First-principles data

Compound; Symmetry; System; Method; Remark; Result
monoclinic Cu2GeO3; No. 15; temperature: 300; Boltzmann equation in r²SCAN; -; "r2SCAN BTE lattice thermal conductivity at 300 K, averaged over x, y and z 8.55 W m-1 K-1; r2SCAN phonon thermal conductivity κ_ph in the direction of poorest heat conduction at 300 K 4.80 W m-1 K-1; r2SCAN anisotropy ratio (max/min) of the lattice thermal conductivity κ_L at 300 K 2.4; mean phonon Γ/ω (r2SCAN, 300 K) 1.7 %; fraction of the phonon thermal conductivity carried by interband tunneling at 300 K (r2SCAN BTE) 4.41 %"
triclinic CuAgP4; No. 2; temperature: 300; Boltzmann equation in r²SCAN; -; "r2SCAN BTE lattice thermal conductivity at 300 K, averaged over x, y and z 1.09 W m-1 K-1; mean relative phonon linewidth at 300 K (BTE, r2SCAN) 4.90 %; fraction of the phonon thermal conductivity carried by interband tunneling at 300 K (r2SCAN BTE) 16.00 %"
tetragonal CuZnAuSiTe4; No. 82; temperature: 300; Boltzmann equation in r²SCAN+rVV10; -; "r2SCAN BTE lattice thermal conductivity at 300 K, averaged over x, y and z 1.57 W m-1 K-1; lattice thermal conductivity along the least conductive direction at 300 K (BTE, r2SCAN) 1.29 W m-1 K-1; lattice thermal conductivity anisotropy ratio κ_max/κ_min at 300 K (BTE, r2SCAN) 1.32; mean relative phonon linewidth at 300 K (BTE, r2SCAN) 3.67 %; fraction of the phonon thermal conductivity carried by interband tunneling at 300 K (r2SCAN BTE) 6.44 %"
monoclinic SrCaYInTe4; No. 10; temperature: 300; Boltzmann equation in r²SCAN; -; "r2SCAN BTE lattice thermal conductivity at 300 K, averaged over x, y and z 1.85 W m-1 K-1; lattice thermal conductivity along the least conductive direction at 300 K (BTE, r2SCAN) 1.64 W m-1 K-1; lattice thermal conductivity anisotropy ratio κ_max/κ_min at 300 K (BTE, r2SCAN) 1.24; mean phonon Γ/ω (r2SCAN, 300 K) 2.2 %; fraction of the phonon thermal conductivity carried by interband tunneling at 300 K (r2SCAN BTE) 7.15 %"
Ag2CdSnTe4; I-4; temperature: 300; Boltzmann equation in r²SCAN; -; "r2SCAN BTE lattice thermal conductivity at 300 K, averaged over x, y and z 1.35 W m-1 K-1; lattice thermal conductivity along the least conductive direction at 300 K (BTE, r2SCAN) 1.33 W m-1 K-1; lattice thermal conductivity anisotropy ratio κ_max/κ_min at 300 K (BTE, r2SCAN) 1.05; mean relative phonon linewidth at 300 K (BTE, r2SCAN) 5.63 %; fraction of the phonon thermal conductivity carried by interband tunneling at 300 K (r2SCAN BTE) 6.36 %"
tetragonal Zr2Ni2InBi; No. 122; temperature: 300; Boltzmann equation in r²SCAN+rVV10; -; "r2SCAN BTE lattice thermal conductivity at 300 K, averaged over x, y and z 10.47 W m-1 K-1; lattice thermal conductivity along the least conductive direction at 300 K (BTE, r2SCAN) 9.02 W m-1 K-1; lattice thermal conductivity anisotropy ratio κ_max/κ_min at 300 K (BTE, r2SCAN) 1.24; mean relative phonon linewidth at 300 K (BTE, r2SCAN) 0.60 %; fraction of the phonon thermal conductivity carried by interband tunneling at 300 K (r2SCAN BTE) 2.00 %"
tetragonal La4Bi2Mn2O4Te; No. 139; temperature: 300; Boltzmann equation in r²SCAN; without scattering by spins; "r2SCAN BTE lattice thermal conductivity at 300 K, averaged over x, y and z 3.91 W m-1 K-1; r2SCAN phonon thermal conductivity κ_ph in the direction of poorest heat conduction at 300 K 1.54 W m-1 K-1; r2SCAN anisotropy ratio (max/min) of the lattice thermal conductivity κ_L at 300 K 3.3"
Sc2Se2S; R-3m; temperature: 300; Boltzmann equation in r²SCAN+rVV10; -; "r2SCAN BTE lattice thermal conductivity at 300 K, averaged over x, y and z 5.46 W m-1 K-1; lattice thermal conductivity along the least conductive direction at 300 K (BTE, r2SCAN) 1.20 W m-1 K-1; lattice thermal conductivity anisotropy κ_max/κ_min at 300 K (dispersion-corrected r2SCAN) 6.3; mode-averaged phonon linewidth normalized by frequency at 300 K in r2SCAN with van der Waals corrections 1.6 %; fraction of the phonon thermal conductivity carried by interband tunneling at 300 K (r2SCAN BTE) 2.00 %"